{"compound": "C24H23NO5S", "space_group": "P1", "method": "r2SCAN+rVV10 shifted to the HSE06 gap", "long-wavelength refractive index": 1.76, "ion-clamped dielectric constant": 3.10, "refractive index at a wavelength of 589 nm": 1.82, "Δn(λ → ∞)": 0.283, "Δn at 589 nm": 0.343, "Abbe number": 16}
{"compound": "LiPaN₂", "space_group": "I4₁/amd", "method": "r2SCAN shifted to the HSE06 gap", "long-wavelength refractive index": 2.59, "ion-clamped dielectric constant": 6.71, "refractive index at a wavelength of 589 nm": 2.75, "Δn(λ → ∞)": 0.036, "Δn at 589 nm": 0.076, "Abbe number": 12}
{"compound": "RbCrP₂Se₇", "space_group": "C2", "method": "r2SCAN+rVV10 shifted to the HSE06 gap", "long-wavelength refractive index": 2.53, "ion-clamped dielectric constant": 6.39, "refractive index at a wavelength of 589 nm": 2.82, "Δn(λ → ∞)": 0.230, "Δn at 589 nm": 0.381, "photon energy at which the direct absorption coefficient reaches 1 μm⁻¹ [eV]": 2.47}
{"compound": "PTeSe3", "space_group": "P21/c", "method": "r2SCAN+rVV10 shifted to the HSE06 gap", "long-wavelength refractive index": 3.01, "ion-clamped dielectric constant": 9.08, "refractive index at a wavelength of 589 nm": 3.60, "Δn(λ → ∞)": 0.069, "Δn at 589 nm": 0.243, "photon energy at which the direct absorption coefficient reaches 1 μm⁻¹ [eV]": 1.66}